Crystal & System & Functional & Remark & ΔE$_{elec}$ (doublet − sextet) [eV] \\
\hline
gaseous Mo(C4H6)⁻ & sextet, anion of: (butadiene)molybdenum & B2GP-PLYP-D3(BJ)//ωB97X-D3(BJ) & the doublet is spin-contaminated, so the true gap may differ much; a ground state's spin is unsure & -0.08 \\